| formula | space group | system | method | remark | result |
|---|---|---|---|---|---|
| otherwise H-covered Ge(001)-2×1 | - | reaction BCl2* + H* → BCl* + HCl(g) (elimination from an adsorbed fragment; the group's Cl leaves with the other site's H, and its B atom bonds to that site) at the two atoms of one dimer (Ge-BCl2 and Ge-H), 2.56 nm² cell | r²SCAN+rVV10 | - | zero-point correction to the activation barrier -0.10 eV |
| amorphous In-Ga-Zn oxide (In:Ga:Zn = 1:4:1) | - | O atom (bonded to 1 In and 2 Ga; 3.93 Å from the defect) at interstitial H (charge -1; as a hydroxyl; nearest metals Ga at 2.5 Å, Ga at 2.6 Å, In at 2.8 Å, Ga at 2.8 Å and Ga at 3.6 Å) | LAK on r²SCAN geometries | such values missed their lab check; a learned potential made the glass; metals trap two of the electrons, and in HSE06 such forms are almost never as stable as charge +1 | quadrupole coupling C_Q of ¹⁷O 3.08 MHz |
| monoclinic HfO$_2$ | - | N-Ta pair (N$_\text{O}$–Ta$_\text{Hf}$), charge +1, spin 1/2, on the O site with 3 Hf at a mean 2.08 Å, about C1 symmetry, nucleus: Ta with 6 O at 1.94 to 2.17 Å and 1 N at 2.02 Å, part of the defect, 2.02 Å from the atom with the most spin | PBEsol on HSE06 geometries | this charge is never the stable one | net spin on the atom (in its Voronoi cell) -0.010 electrons |
| amorphous indium gallium zinc oxide with an atomic ratio of In:Ga:Zn = 3:1:2 | - | O atom (bonded to 2 In and 1 Ga; 2.56 Å from the defect) at an O vacancy holding two H (charge +2; as one H on metal and a hydroxyl; the missing O was bonded to 4 In; nearest metals In at 2.1 Å, In at 2.3 Å, In at 2.3 Å, In at 2.6 Å and Ga at 3.5 Å) | r2SCAN | not checked against measurements; a learned potential made the glass; without the cell's charged background, about 0.2 eV higher per unit of positive charge; with the core hole its sign may differ | initial-state O 1s binding-energy shift (relative to its element's mean in the defect-free film) 0.55 eV; initial-state O 1s binding-energy shift (relative to the same atom without the defect) 0.50 eV |
| initially bare Au(111), after adsorbing 13.7 F per nm² | - | 0.87 nm² cell | r²SCAN+rVV10 | a rebuilt layer, which a real surface needn't reach; from a provisional projection | mean ICOHP of the intact back bonds to Au before the modification (lifted surface Au bonded to 4 F of the added atoms) -0.74 eV; mean ICOHP of the intact back bonds to Au after the modification (lifted surface Au bonded to 4 F of the added atoms) -0.09 eV |
| amorphous In-Ga-Zn oxide (In:Ga:Zn = 5:1:3) | - | O atom (bonded to 2 In, 1 Ga and 1 Zn; 3.68 Å from the defect) at an O vacancy with one H 2.5 Å away (charge -1; as H on metal; the missing O was bonded to 3 In and 1 Zn; the metals nearest to the vacant site are In at 1.6 Å, In at 1.8 Å, Zn at 2.7 Å, In at 2.7 Å and In at 3.3 Å) | r2SCAN | such values missed their lab check; a learned potential made the glass; metals trap two of the electrons, and in HSE06 such forms are almost never as stable as charge +1 | quadrupole coupling C_Q of ¹⁷O 1.71 MHz; field-gradient asymmetry η 0.72 |
| adsorbed cyclo[CH$_2$CH$_2$CH$_2$CHCH] on the Al-terminated Ni$_2$Al$_3$(10-11) surface | - | - | r²SCAN+rVV10//rev-vdW-DF2 | the same calculation in rev-vdW-DF2 missed its lab check | adsorption energy (negative if bound) -1.71 eV; formation energy (against CH4(g) and H2(g)) 3.72 eV |
| 4H-CSi | #186 | C-C pair (C$_\text{Si}$–C$_\text{i}$), lowest-energy structure taken separately for each charge | HSE06 | not checked against measurements | lowest principal value of the elastic dipole (positive if it expands the crystal) (charge +2, Fermi level at the valence band top) -10.7 eV; middle principal value of the elastic dipole (positive if it expands the crystal) (charge +2, Fermi level at the valence band top) -9.2 eV; highest principal value of the elastic dipole (positive if it expands the crystal) (charge +2, Fermi level at the valence band top) 21.2 eV |
| LaAlO$_3$ with an amorphous structure | - | reaction Al-O + CH3OH → Al-OCH3 + H-O of one molecule with one Al-O bond, at a representative 1.81 Å Al–O bond, attacked Al coordinated by 4 O, leaving O by 2 Al and 2 La at 94°, 97° and 158° to the bond | transition-state theory on r²SCAN+rVV10 | not checked against measurements; a learned potential made the glass; other bonds change too; includes the molecule's move from another atom, where it may react more easily; rough, as the saddle's unstable mode wasn't resolved; the attacked bond doesn't fully break; no tunnelling or back reaction | log10 of the prefactor in s⁻¹ (including the zero-point term, 25 °C) 13.7; log10 of the prefactor in s⁻¹ (including the zero-point term, 400 °C) 13.4; log10 of the prefactor in s⁻¹ (including the zero-point term, 900 °C) 13.4 |
| the gas-phase oxidative addition IrCp + NH3 → IrH(NH2)Cp | - | - | CCSD(T)//ωB97X-D3(BJ) | the same calculation in ωB97M-V missed its lab check on activation energies; strong spin-orbit coupling is left out; its basis overbinds saddles with such heavy atoms, so the barrier is probably too low | activation enthalpy at 298 K (from separated reactants, triplet path) -82.4 kJ/mol |
| amorphous indium-gallium oxide (1:5 In:Ga) | - | Ga atom (bonded to 4 O; 3.25 Å from the defect) at an O vacancy holding one H (charge -1; as H on metal; the missing O was bonded to 1 In and 2 Ga; nearest metals Ga at 1.7 Å, In at 1.8 Å, Ga at 2.2 Å, Ga at 3.2 Å and Ga at 3.3 Å) | r2SCAN | not checked against measurements; a learned potential made the glass; metals trap two of the electrons, and in HSE06 such forms are almost never as stable as charge +1; without the cell's charged background, about 0.2 eV higher per unit of positive charge; with the core hole its sign may differ | initial-state Ga 1s binding-energy shift (relative to its element's mean in the defect-free film) -0.12 eV; initial-state Ga 1s binding-energy shift (relative to the same atom without the defect) -0.01 eV |
| a shorted capacitor of tetragonal (P4mm) PbZr0.5Ti0.5O3 (001) between LaO-ended LaNiO3(001) electrodes | - | 17 cation planes thick, ending in (Zr,Ti)O2, ordered alloy, cubic perovskite LaNiO3 strained to fit the film, abrupt single-domain model | r²SCAN+rVV10 | not checked against measurements; the electrode is strained by up to 5.1%; sensitive to spin; carriers spilled into the film in r2SCAN+rVV10, so barriers and fields reflect a pinned band edge, not the interface | out-of-plane electric field in the film (negative if it opposes the polarization) -5.7 MV/cm |